First-principles data

r²SCAN predicts that O8SrTiV2 (No. 12) has a second-order elastic constant C46 of -7.9 GPa.

r²SCAN predicts that ScRu2Si (P4/mmm) has a CIE 1976 lightness of 70, an a* value of -1, a yellowness (b*) of -2 and a chroma C* of 2.

r2SCAN+rVV10 predicts that Cs2InI5 (I4mm) has an electric field gradient (EFG) V_zz at cesium nuclei of 1.87 ×10²¹ V/m², an EFG asymmetry parameter η at the Cs site of 0.76, a magnitude of C_Q(Cs) of 0.155 MHz, a highest NQR transition frequency for Cs of 0.031 MHz, an electric field gradient (EFG) V_zz at indium nuclei of 3.85 ×10²¹ V/m² and an EFG asymmetry parameter η at the In site of 0.00.

r²SCAN predicts that La6PdRh4 (No. 121) has a worst-axis ρ_0λ of 29.3 ×10⁻¹⁶ Ω m².

r²SCAN predicts that Rb3GaO3 (C2/m) has a Rb 4p orbital occupancy per atom of 5.9, a DOS-weighted average of E − E_VBM over occupied Rb 4p states of -10.13 eV, a Ga 4s orbital occupancy per atom of 0.6, a DOS-weighted average of E − E_VBM over occupied Ga 4s states of -5.37 eV, a Ga 4p orbital occupancy per atom of 0.8 and a DOS-weighted average of E − E_VBM over occupied Ga 4p states of -2.16 eV.

r²SCAN predicts that B2Co3Er (No. 191) (remark: 4f moments left out) has a relative change in magnetic moment per unit volumetric strain, (dM/M)/(dV/V) of 3.18 and a modulus of hydrostatic compression of 216 GPa.

r²SCAN predicts that Co4Ni5 (I4/m) has a minimum Co–Co interatomic distance of 2.40 Å and a minimum Ni–Ni interatomic distance of 2.42 Å.

r²SCAN gives CdSeO4·H2O (P21/c) an avg. Bader vol. (Cd) of 14.6 Å^3, an avg. Bader vol. (H) of 1.6 Å^3, an avg. Bader vol. (Se) of 8.3 Å^3 and an avg. Bader vol. (O) of 15.7 Å^3.

r²SCAN gives InNbZr2 (No. 123) a worst-axis ρ_0λ of 28.1 ×10⁻¹⁶ Ω m².

r²SCAN predicts that Ge2Sr3Zn2 (No. 12) has a Sr 4d PDOS at E_F (states/eV/Sr atom) of 0.47, a Zn 3d PDOS at E_F (states/eV/Zn atom) of 0.006, a Ge 4s PDOS at E_F (states/eV/Ge atom) of 0.033 and a Ge 4p PDOS at E_F (states/eV/Ge atom) of 0.41.

r²SCAN predicts that CaNiCu (Imma) has a worst-axis ρ_0λ of 21.3 ×10⁻¹⁶ Ω m².

r²SCAN predicts that NbP2S8 (No. 118) has a shortest P–S bond length of 1.98 Å, a minimum S–S interatomic distance of 2.01 Å and a shortest Nb–S bond length of 2.50 Å.

r²SCAN gives PTaTi2 (No. 63) a second-order elastic constant C44 of 94.0 GPa, a second-order elastic constant C55 of 106 GPa and a second-order elastic constant C66 of 106 GPa.

r²SCAN predicts that Ni4IrPt3 (C2/m) has a DOS at the Fermi level (SOC included) of 1.03 per eV per atom and an atomization energy per atom with SOC of 5.08 eV atom⁻¹.

r²SCAN gives Cu2Hf2Sn (No. 127) a Hf 5d PDOS at E_F (states/eV/Hf atom) of 0.55, a Cu 3d PDOS at E_F (states/eV/Cu atom) of 0.088, a Sn 5s PDOS at E_F (states/eV/Sn atom) of 0.009 and a Sn 5p PDOS at E_F (states/eV/Sn atom) of 0.070.

r2SCAN+rVV10 predicts that USn2S4 (Pbam) has a J_s of 0.12 T.